DFT results

CdInGaTe4 (space group I-4) was studied in PBEsol, where its mean electron mass equals 0.09 m_e.
RbLiTe (space group No. 129) was studied in r2SCAN, where its mean electron mass equals 0.26 m_e.
Within r²SCAN-L, AgInSTe (space group No. 24) is found to have a mean electron mass of 0.09 m_e.
Within r2SCAN, Zn₂Cd₃S₃Te₂ (space group No. 5) is found to have a mean electron mass of 0.13 m_e.
Within PBEsol, NaGeP (space group No. 186) is found to have a mean electron mass of 0.26 m_e.
Within r2SCAN, Sc₂S₂Te (space group No. 164) is found to have a mean electron mass of 0.83 m_e.
GaAsSe₄ (space group No. 112) was studied in rVV10, where its mean electron mass equals 0.66 m_e.
Within r²SCAN+rVV10, Rb₂MnGeS₄ (space group No. 121) is found to have a mean electron mass of 0.74 m_e.
Within AM05, CsRb3Pb4I12 (space group Pm) is found to have a mean electron mass of 0.48 m_e.
Within MS1, Ba₃SrLi₃AgAs₄ (space group No. 8) (remark: doubtful) is found to have a mean electron mass of 0.35 m_e.
Within AM05, Cs₂Sb₂STe₂Se (space group No. 1) is found to have a mean electron mass of 0.68 m_e.
Within HSE06, BaSr4N2S2 (space group C2/m) is found to have a mean electron mass of 0.33 m_e.